Crystal  Space group  System  Method  Remark  Electron affinity [eV]
Cs2MnF2Cl4  I4/mmm  (100)-oriented surface, t_film = 3.4 Å  r²SCAN  -  5.0
RbSnCl2I  P21/m  (001)-oriented surface, t_film = 8.2 Å  r²SCAN  -  2.9
TlPO3  P21/c  (001)-oriented surface, t_film = 18.1 Å  HSE12s  -  2.3
hexagonal YH3O3  P63/m  (0001)-oriented surface, t_film = 7.0 Å  SCAN  -  1.1
Ga4AlAs5  I-4  (100)-oriented surface, t_film = 13.5 Å  r²SCAN  -  3.7
SrIn2I4  C2/m  (100) surface, 12.2 Å film  PBEsol+D3(BJ)  -  3.3
Ca3SnSe4  P4/mmm  (110)-oriented surface, t_film = 11.8 Å  r²SCAN  -  2.5
fluorite-type UN2  -  (111)-oriented surface, t_film = 9.0 Å  GGA-PBEsol  -  4.6
ScAg2InO4  P-3m1  (10-10)-oriented surface, t_film = 14.0 Å  HSE  -  4.1
K2HgGeSe4  I-42m  (100) surface, 11.9 Å film  HISS  -  3.4
Mg2SeTe  P4/mmm  (110)-oriented surface, t_film = 14.3 Å  HSEsol  -  3.9
HfZr2TiS8  P2  2D form, layer number N = 1  HSE06+D3  -  5.3
Ba3In2Ge4  C2/m  (110) surface, 8.4 Å film  HSE  -  2.6
LiUN2  I41/amd  (001) surface, 8.3 Å film  r²SCAN  -  1.9
CsLiTlBi  R3m  (11-20)-oriented surface, t_film = 7.3 Å  r²SCAN  -  2.6
Sn2PtSe6  C2/m  2D form, 2-layer stack  r²SCAN  -  4.8
CdCl2  R-3m  2D form, layer number N = 1  r2SCAN+D3(BJ)  -  3.7
Ba2TiS3Se  Immm  (010) surface, 12.2 Å film  optB88-vdW  -  4.1
RbMgCrBr6  -  (11-20) slab, around 10 angstroms thick, outermost bromine swapped out for chlorine  GGA-PBEsol  -  5.3
Y2ScN3  Immm  (010)-oriented surface, t_film = 4.8 Å  GGA-PBEsol  -  2.5
AsSeCl  P3m1  2D form, layer number N = 1  DFT-LDA  doubtful  4.3
Mg6S5Se  C2/m  (010)-oriented surface, t_film = 11.1 Å  WC  -  3.4
Cs2AuBr7  I4/mmm  (100)-oriented surface, t_film = 4.0 Å  GGA-PBEsol  -  5.1
InAlPAs  Pmn21  (100)-oriented surface, t_film = 10.2 Å  WC  -  4.3
Sr2Cu2ZnO2Se2  I4/mmm  (100)-oriented surface, t_film = 6.0 Å  r²SCAN  -  3.0
ZrSn2SSe5  Cm  2D form, 2-layer stack  DFT-LDA  doubtful  5.8
AgBiF4  P4/mmm  (101) surface, 13.0 Å film  optB86b-vdW  -  4.4
Cs2NiH4  I4/mmm  (100)-oriented surface, t_film = 15.2 Å  r²SCAN  -  1.7
Cs2MnBr6  Fm-3m  (111)-oriented surface, t_film = 12.2 Å  EV93  -  4.8
In2PAs  Pmn21  (010)-oriented surface, t_film = 17.0 Å  r²SCAN  -  4.1
ScIn4N5  Cm  (010)-oriented surface, t_film = 3.5 Å  optB88-vdW  -  3.5
BeHgS2  R3m  (11-20)-oriented surface, t_film = 5.6 Å  DFT-LDA  -  4.5